Calculated properties

Calculations on cobalt diphosphide in No. 14 with r2SCAN yield a shear modulus of 138 GPa and a Young's modulus of 328 GPa. With PBEsol, we obtain for Ag$_2$Au$_3$Zn$_3$ in No. 99 a shear modulus of 23 GPa and a Young's modulus of 66 GPa. With r2SCAN, we obtain for CuHf$_2$Si$_4$ in No. 63 a shear modulus of 101 GPa and a Young's modulus of 244 GPa. Calculations on InSe$_3$ in No. 1 with r2SCAN yield a shear modulus of 7 GPa and a Young's modulus of 18 GPa.